missing oxygen atom with 2 added hydrogen atoms near the interface of o-Hf₀.₅Zr₀.₅O₂(100) on a-SiO₂, in o-Hf₀.₅Zr₀.₅O₂, 5.9 Å away from interface 1 by DFT (r2SCAN) (remark: one site in one model; the passivant doesn't stay bonded at the defect; not checked against measurements) -> binding energy (positive if bound) relative to 2 separate atoms of interstitial H 6.2 Å into the orthorhombic Hf0.5Zr0.5O2 (Fermi level at the VBM of orthorhombic Hf0.5Zr0.5O2) -0.15 eV
V_In + 2 H near the a-HfO₂/a-In₂O₃ interface, at a depth of 0.8 Å in amorphous In₂O₃ from interface 1 by hybrid DFT (HSE06) (remark: one site in one model) -> net spin moment (charge state 0) 1 μB, largest Hirshfeld spin of one atom, on O (charge state 0) 0.69 μB
monoclinic ZrO2 in P21/c, Se on O's site, charge -1, spin 1/2, on the O site with 3 Zr at a mean 2.09 Å, about C1 symmetry, nucleus: O with 4 Zr at 2.14 to 2.22 Å, 2.16 Å from the atom with the most spin by r²SCAN on HSE06 geometries (remark: in a test radical the isotropic part was over 25% off the all-electron value) -> isotropic ¹⁷O hyperfine coupling a -0.62 MHz, axial ¹⁷O hyperfine coupling b (A∥ = a + 2b) -2.54 MHz
Ag adatom on Au(111) by RPBE (remark: the same calculation in r2SCAN+rVV10 missed its lab check on metal adatoms) -> adsorption energy from the free atom (negative if bound) -1.633 eV